Computed values

At the r²SCAN+rVV10 level, one adsorbed Au atom on an Pt(111) substrate (remark: the program warned about an electronic state) shows a minimum adatom–Pt distance in the ground-state adsorption geometry of 2.65 Å, an adsorption height at the most stable site, measured from the clean surface's topmost atom of 2.03 Å, a Bader charge in the ground-state adsorption site of 0.02 e, an abs(μ_spin) on the adatom (Hirshfeld, lowest site) of 0.00 μB and an energy of the hcp hollow relative to the fcc hollow of 0.139 eV.
According to r²SCAN+rVV10, a single Ru adatom on two layers of pseudomorphic Pt on Ir(111) (remark: the added element's arrangement is assumed) has a minimum adatom–Pt distance in the ground-state adsorption geometry of 2.50 Å, an adsorption height at the most stable site, measured from the clean surface's topmost atom of 1.94 Å, a Bader charge in the ground-state adsorption site of 0.57 e, an abs(μ_spin) on the adatom (Hirshfeld, lowest site) of 3.01 μB and an energy of the hcp hollow relative to the fcc hollow of 0.051 eV.
At the r²SCAN+rVV10 level, Mo on Ru(0001)-supported pseudomorphic bilayer Pt (one adatom) (remark: functionals disagree on its spin; the added element's arrangement is assumed) shows a nearest-neighbour distance to Pt at the saddle point for the most facile hop of 2.43 Å, a saddle-point height over the outermost atom of the clean surface, lowest-energy hopping path of 1.90 Å, a Bader charge at the transition state for the most favourable hop of 0.96 e and an absolute Hirshfeld spin moment of the adatom at the saddle point of the easiest hop of 2.48 μB.